Within DFT-PBE, GeZnO2 in P4/nmm (on the lattice of SnZnO2) is found to have a density of states within about 0.2 eV of the Fermi level of 0.107 states/eV per atom.
Pb3 S2 Se1 in #139 was studied in DFT-PBEsol, where its lowest optical phonon at the zone centre (negative if imaginary) equals 27.58 cm⁻¹.